Crystal, Space group, System, Theory, Result
L11 PtCu, -, at 3 GPa, TM, density of electronic states g(E) within roughly 0.2 eV on either side of the Fermi level 0.414 states/eV per atom; mean carrier speed at the Fermi energy 7.588 10⁵ m/s
orthorhombic Ru₂ZrN, Cmmm, -, HISS, density of electronic states g(E) within roughly 0.2 eV on either side of the Fermi level 0.490 states/eV per atom